When a Zn atom (bonded to 4 O; 3.83 Å from the defect) at interstitial H (charge +1; as a hydroxyl; nearest metals In at 2.5 Å, Ga at 2.5 Å, In at 2.6 Å, In at 2.7 Å and Zn at 2.8 Å) in amorphous 3:1:2 indium-gallium-zinc oxide is calculated with r²SCAN (remark: not checked against measurements; a learned potential made the glass; without the cell's charged background, about 0.2 eV higher per unit of positive charge; with the core hole its sign may differ), the initial-state zinc 1s core-electron binding energy minus its mean value in the film without defects is -0.14 eV and the defect-induced initial-state shift in the Zn 1s binding energy of the same atom is -0.01 eV.
We ran harmonic transition-state theory on RPBE//rev-vdW-DF2 on the reaction Mo((CH3)3CN)2(N(CH3)2)2* → Mo(CH3C(CH2)(CH3)N)((CH3)3CN)(N(CH3)2)2* + H* on Si-terminated tetragonal MoSi2(112) precovered with 19.4 Mo per nm² (1.65 nm² cell) (remark: an adsorbed state may be short-lived; may be too fast, as any rise to the separated fragments isn't counted) and found that its log10 of the forward rate constant in s⁻¹ at 200 °C is 7.8, its log10 of the forward rate constant in s⁻¹ at 300 °C is 8.7 and its log10 of the forward rate constant in s⁻¹ at 400 °C is 9.4.
We ran r²SCAN on an O atom (bonded to 2 In and 1 Zn; to 2 In and 2 Zn without the defect; 2.89 Å from the defect) at an O vacancy holding two H (charge 0; as two H on metals; the missing O was bonded to 2 In and 2 Zn; nearest metals In at 2.1 Å, Zn at 2.3 Å, In at 2.4 Å, Zn at 2.6 Å and Zn at 3.7 Å) in amorphous 5:1:3 indium-gallium-zinc oxide (remark: such values missed their lab check; a learned potential made the glass) and found that its ¹⁷O quadrupolar coupling constant C_Q is 4.73 MHz and its EFG tensor asymmetry is 0.08.
When initially unpassivated GaN(10-10) with fluorine adsorbed to an areal density of 8.1 atoms/nm² (periodic surface cell, 0.99 nm² in area) is calculated with r2SCAN+rVV10 (remark: a rebuilt layer, which a real surface needn't reach), the mean net atomic charge (Bader) of added F with 2 Ga neighbours is -0.77 e and the mean F-Ga bond length for added fluorine bonded to 2 Ga is 1.945 Å.
When C on B's site next to interstitial H in BN (space group F-43m) (charge +1, spin 1/2, about C3v symmetry, nucleus: B with 4 N at 1.53 to 1.57 Å, 3.0 Å from the atom with the most spin, mean of 3 alike) is calculated with HSE (remark: in a test radical the isotropic part was over 25% off the all-electron value), the ¹¹B Fermi contact term A_iso is -6.34 MHz and the A_dip(¹¹B) (A∥ = A_iso + 2A_dip) is 1.14 MHz.
When Re diffusion along the Σ11 (113)[1-10] symmetric tilt grain boundary in fcc Rh is calculated with r²SCAN (remark: this method missed its lab check), the substitutional rhenium energy relative to the most stable rhenium state there is 0.00 eV and the energy difference between the substitutional Re–vacancy pair on Rh sites and the most stable state of Re there is 1.51 eV.
When dissolved Re in HfB2 (space group P6/mmm, #191) (chemical potentials bounded by the elemental phases or spontaneous vacancy formation, competing compounds not considered) is calculated with RPBE on r2SCAN geometries (remark: the same calculation in r2SCAN missed its lab check; may not be converged with the cell's size; this route is in doubt), the Q (V_Hf mechanism, equilibrium, Hf-rich, from the most stable site) is 9.34 eV and the B-rich equilibrium activation enthalpy of diffusion via V_Hf, with its most stable site as the zero of energy is 6.41 eV.
When a 6-atom gold cluster supported on β-Si3N4(10-10) bearing 4.5 NH2 and 4.5 NH per square nanometre (unreacted adsorbed state) is calculated with HSE06+D3(BJ)//r2SCAN+rVV10 (remark: the same calculation in r2SCAN+rVV10 missed its lab check), the total energy difference, heaped or upright configuration minus flat-lying configuration is 0.16 eV.
When the reaction Al(NH2)* + 2 F* → Al vacancy + AlF2(NH2)(g) at a top Al atom (originally bonded to 6 F) on (01-12) surface of α-AlF3 at its hexacoordinate site (periodic surface cell, 1.92 nm² in area) is calculated with RPBE//r2SCAN+rVV10 (remark: not checked against measurements), the desorption energy (E_des) of the etch product is 3.57 eV.
When a free-standing (011) film of 8 cation layers cut from polar orthorhombic (Pca21) HfO2 (polar axis c, with 3 × (O added as a peroxide) on each face per 37 Å² cell) is calculated with r2SCAN+rVV10 (remark: not checked against measurements; the bare film is only metastable), the IE shift vs. bare film (from bulk E_v, avg. of both faces) is 2.12 eV.
When the gas-phase protonolysis TS for GeCl3I + HI → GeCl2I2 + HCl (on the singlet potential energy surface) is calculated with ωB97X-D3(BJ), the length of the forming H–Cl bond is 1.47 Å and the Mayer bond order of the developing hydrogen–chlorine bond is 0.56.
We ran harmonic transition-state theory on optB88-vdW//rev-vdW-DF2 on the reaction Ni(CH2CHCH2)(Cp)* → Ni(cyclo[CCHCHCHCH])(CH2CHCH2)* + H* on Al/Ni-terminated NiAl(110) precovered with 22.4 Ni per nm² (slab area 0.94 × 10⁻¹⁴ cm² per cell) (remark: the same calculation in rev-vdW-DF2 missed its lab check on clean surfaces' barriers; the surface itself rearranges; the program warned about an electronic state; an adsorbate's ring lies on the surface, and has nearly left its metal; an adsorbed state may be short-lived; the barrier may be too high, as the path starts above the reactants' lowest state; only an estimate, as no saddle converged; may be too fast, as any rise to the separated fragments isn't counted) and found that its log10 of the forward rate constant in s⁻¹ at 200 °C is 2.0, its log10 of the forward rate constant in s⁻¹ at 300 °C is 3.9 and its log10 of the forward rate constant in s⁻¹ at 400 °C is 5.3.